Calculated properties

rhombohedral SnSc<sub>2</sub>As in R-3m by r²SCAN (remark: without LO-TO splitting) -> highest optical phonon frequency at Γ 267 cm⁻¹
orthorhombic ordered Mg<sub>0.75</sub>Cd<sub>0.25</sub>O in Pmm2 by r²SCAN (remark: without LO-TO splitting) -> highest optical phonon frequency at Γ 620 cm⁻¹
SnPt2SSe5 in P3m1 by rVV10 (remark: without LO-TO splitting) -> highest optical phonon frequency at Γ 283 cm⁻¹
Na6OTe2 in P-3m1 by PET-OMat-S (machine-learned potential) (remark: without LO-TO splitting) -> highest optical phonon frequency at Γ 353 cm⁻¹
monoclinic PbPd<sub>5</sub> in C2/m by r²SCAN (remark: without LO-TO splitting) -> highest optical phonon frequency at Γ 198 cm⁻¹
Hg3SeTe2 in I-4m2, -2.25% uniaxial strain along [100] by BEEF-vdW (remark: without LO-TO splitting) -> highest optical phonon frequency at Γ 135 cm⁻¹
trigonal Cu<sub>2</sub>SrBaSi<sub>2</sub> in P-3m1 by GGA-PBEsol (remark: without LO-TO splitting) -> highest optical phonon frequency at Γ 293 cm⁻¹
MgNi3S4 in P-43m, +1.5% shear strain between [001] and [110] by GGA-PBEsol (remark: without LO-TO splitting) -> highest optical phonon frequency at Γ 461 cm⁻¹